First-principles data

| Formula | Case | Theory | Remark | E°_red (vs. SHE) [V] |
|---|---|---|---|---|
| aqueous half-reaction [TiOF2(OH)2]²⁻ + H2O + H⁺ + e⁻ ⇌ [TiF2(OH)3(H2O)]²⁻ | - | LC-ωPBE-D3(BJ)/SMD//B3LYP-D4 with no outer waters | the same calculation in ωB97M-V/SMD missed its lab check; the method's mean absolute error on like measurements is 0.44 V | -0.78 |
| [Cu(H2PO4)2(H2O)4](aq) + e⁻ ⇌ [Cu(H2PO4)2(H2O)]⁻(aq) + 3 H2O | ligand, in any protonation state: phosphate | ωB97M-V/C-PCM//B3LYP-D4 with no outer waters and a literature proton hydration energy | the same calculation in ωB97M-V/SMD missed its lab check | 0.41 |
| the aqueous half-reaction [PtCl2(OH)2(H2O)2] + 2 e⁻ ⇌ [PtCl2(OH)2]²⁻ + 2 H2O | - | ωB97M-V/C-PCM//B3LYP-D4 with no outer waters and a literature proton hydration energy | the same calculation in ωB97M-V/SMD missed its lab check | 0.87 |
| aqueous half-reaction [TiOF(H2O)4]⁺ + e⁻ ⇌ [TiF(OH)2(H2O)3] | - | r²SCAN-D4/SMD//B3LYP-D4 with no outer waters and a literature proton hydration energy | the same calculation in ωB97M-V/SMD missed its lab check; the method's mean absolute error on like measurements is 0.26 V | -0.87 |
| [VOF2(H2O)3](aq) + e⁻ ⇌ [VF2(OH)2(H2O)2]⁻(aq) | - | PBE0-D3(BJ)/SMD//B3LYP-D4 with 12 explicit outer waters | the method's mean absolute error on like measurements is 0.19 V | 0.12 |
| aqueous half-reaction [WOF(OH)3]⁻ + H2O + e⁻ ⇌ [WF(OH)5]²⁻ | - | ωB97M-V/SMD//B3LYP-D4 with no outer waters and a literature proton hydration energy | this method missed its lab check; the method's mean absolute error on like measurements is 0.49 V | -1.77 |
| the aqueous half-reaction [WOF5(OH)]²⁻ + e⁻ ⇌ [WOF5(OH)]³⁻ | - | PBE0-D3(BJ)/SMD//B3LYP-D4 with 12 explicit outer waters | the method's mean absolute error on like measurements is 0.19 V | -1.14 |
| the aqueous half-reaction [As(C6H4O2)(OH)4]⁻ + 2 H⁺ + 2 e⁻ ⇌ [AsO(C6H4O2)]⁻ + 3 H2O | ligand, in any protonation state: catecholate | r²SCAN-D4/SMD//B3LYP-D4 with 12 explicit outer waters | the method's mean absolute error on like measurements is 0.30 V | 0.32 |
| the aqueous half-reaction [CuF2(H2O)4]⁺ + e⁻ ⇌ [CuF2(H2O)4] | - | PBE0-D3(BJ)/SMD//B3LYP-D4 with no outer waters and a literature proton hydration energy | the same calculation in ωB97M-V/SMD missed its lab check; the method's mean absolute error on like measurements is 0.38 V | 2.66 |
| aqueous half-reaction [Cu(NO3)3(H2O)3]⁻ + e⁻ ⇌ [Cu(NO3)3(H2O)]²⁻ + 2 H2O | ligand, in any protonation state: nitrate | r²SCAN-D4/SMD//B3LYP-D4 with 12 explicit outer waters | the method's mean absolute error on like measurements is 0.30 V | -0.06 |
| aqueous [V(NH3)(H2O)5]³⁺/²⁺ couple | - | ωB97M-V/SMD//B3LYP-D4 with 12 explicit outer waters | the method's mean absolute error on like measurements is 0.19 V | -0.01 |
| the aqueous half-reaction [Cu(CH5N)(H2O)5]²⁺ + e⁻ ⇌ [Cu(CH5N)(H2O)3]⁺ + 2 H2O | ligand, in any protonation state: methylamine | ωB97M-V/SMD//B3LYP-D4 with 12 explicit outer waters | the method's mean absolute error on like measurements is 0.19 V | 0.18 |